Simulation summary

Formula, Space group, System, Method, Remark, Result
wurtzite GaN, "P6₃mc, no. 186", "Ga-site Os (Os_{Ga}), charge 0, spin 1/2, about Cs symmetry, nucleus: Ga with 4 N at 1.93 to 1.95 Å, 3.13 Å from the atom with the most spin, mean of 2 alike", PBEsol on HSE06 geometries, "the sign means little, as η is near 1", nuclear quadrupole coupling constant (NQCC) of gallium-69 -6.35 MHz
β-Ga2O3, C2/m, "Au on Ga's site, charge +1, spin 1/2, on the Ga site with 6 O at a mean 2.00 Å, about C1 symmetry, nucleus: Ga with 6 O at 1.91 to 2.15 Å, 3.13 Å from the atom with the most spin", DD-PBE0 on HSE06 geometries, -, nuclear quadrupole coupling constant (NQCC) of gallium-69 9.25 MHz; net unpaired spin inside the atomic Voronoi polyhedron -0.001 electrons